Computed values

* Fe4Si3Ge [Im-3m, cubic]: RPA@r2SCAN energy of mixing ΔE_mix (reference states: FeSi and FeGe, both in space group Pm-3m) 28.34 meV atom⁻¹
* Ga3BN2As2 [Cm, monoclinic]: r2SCAN cell length a 12.78 Å, lattice constant b 3.449 Å, c lattice constant 5.962 Å
* MgY4In3 [I4/mmm, tetragonal], (1 0 0)-oriented surface, 7.9 Å film: HSE06 density of states N(E) averaged over approximately EF ± 0.2 eV 0.725 states/eV per atom
* Fr2RbNbTe4 [I-42m, tetragonal], (1 0 0)-oriented surface, 13.8 Å film: HSE06 (remark: doubtful: the cells may differ in a second way, such as a distortion that only some of them made, so their differences needn't come from the stated change) theoretical Eg^dir 1.798 eV
* monoclinic barium carbonate, B-on-C substitution, 1 in 8: HSE06 theoretical largest spacing between adjacent energy levels near the Fermi level 4.244 eV, theoretical energy of the lowest unoccupied state relative to the highest occupied state 2.056 eV, net spin magnetisation per cell 1 Bohr magnetons, largest atomic spin magnetic moment 0.364 Bohr magnetons
* Cu2Al [P-3m1, trigonal], (10-10)-oriented surface, 7.1 Å film: r2SCAN (remark: doubtful: the cells may differ in a second way, such as a distortion that only some of them made, so their differences needn't come from the stated change) surface energy per unit area 1.55 J/m^2
* Fe2Co3, thin (0001)-oriented layer, about 10 Å thick ({111} on the underlying cubic axes): HSE06 (remark: not the ground state; doubtful) work function φ 4.77 eV
* ScNiAl [P-62m, hexagonal], (10-10)-oriented surface, 17.7 Å film: r2SCAN density of states N(E) averaged over approximately EF ± 0.2 eV 0.770 states/eV per atom